PBEsol on HSE06 bands + spin-orbit coupling predicts that B2NP [I-42d] (remark: doubtful) has an electron mobility (∥ c, 300 K) of 137.7 cm²/Vs, a μ_p at 300 K (isotropic average) of 106.4 cm²/Vs and a μ_h (∥ c, 300 K) of 103.1 cm²/Vs.